Calculated properties

La3NTeSe [P21/m], (010) surface, 8.4 Å film | SCAN+rVV10 | density of states within about 0.2 eV of the Fermi level: 0.707 states/eV per atom
CuCsF3(101) surface [No. 127], 8.4 Å film | DFT (PBEsol) | net magnetic moment: 0.04 μB per atom